DFT results

With r²SCAN, we obtain for Ra2ScIrO6 (Fm-3m) a plasma frequency ωp of 1.67 eV, an rms Fermi velocity ⟨v_F²⟩^(1/2) of 2.21 ×10⁵ m/s, a resistivity–mean free path product (ρλ) of 43.3 ×10⁻¹⁶ Ω m² and a charge-current spin polarization Pj of -100 %.
Calculations on La₆Pt₄Bi (Cmcm, No. 63) with r²SCAN yield a bismuth electric field gradient (Vzz) of -17.2 ×10²¹ V/m², an asymmetry parameter of the electric field gradient at Bi of 0.29, a size of the Bi NMR quadrupolar coupling CQ of 176 MHz and a highest nuclear quadrupole resonance frequency of bismuth of 29.1 MHz.
With r2SCAN+U, we obtain for Ni2InGeO6 (P1) a computed minimum vertical gap between the valence and conduction bands of 0.78 eV.
Calculations on LiPuO₂(AsO₄) (P1̄, No. 2) with r²SCAN yield a rigidity modulus of 22.8 GPa, an elastic modulus (E) of 59.9 GPa, a Poisson's ratio ν of 0.32, a ρ of 5.49 g cm⁻³, a bulk modulus −V(∂P/∂V) of 50.2 GPa and a universal elastic anisotropy (AU) of 1.4.
Calculations on TlLa₂NiO₆ (P2₁/c, No. 14) with r2SCAN+U yield an electron effective mass m* of 1.40 mₑ.
Calculations on Ag₄SF₄ (C2/m, No. 12) with r²SCAN (remark: metallic, and in good metals electrons carry most of the heat) yield a bulk-to-shear modulus ratio of 6.32, a longitudinal elastic wave velocity (vl) of 3.49 km s⁻¹, a vt of 1.26 km s⁻¹, an average sound speed v_avg of 1.43 km s⁻¹, a Debye temperature θD of 169 K and a minimum lattice thermal conductivity of 0.53 W m⁻¹ K⁻¹.
Calculations on Na₂PbCdTe₄ (I4̄, No. 82) with r2SCAN+rVV10 yield a 4d orbital population per Cd atom (occupied states) of 10, a Cd 4d-band center vs. VBM (occupied states) of -8.14 eV, a 6s orbital population per Pb atom (occupied states) of 1.6, a Pb 6s-band center vs. VBM (occupied states) of -8.66 eV, a 6p orbital population per Pb atom (occupied states) of 2.1 and a 5s orbital population per Te atom (occupied states) of 1.8.
Calculations on CaGaGe (P6₃/mmc, No. 194) with r²SCAN yield an unscreened free-carrier plasma energy ħω_p of 2.24 eV, a minimum unscreened ħω_p over polarizations of 1.83 eV, an energy of the lowest-lying plasmon of 13.74 eV, a solar-weighted absorptance of an optically thick sample of 49 %, a daylight transmission at 10 nm thickness of 22 % and a width of the energy range where the principal components of Re ε differ in sign of 0.00 eV.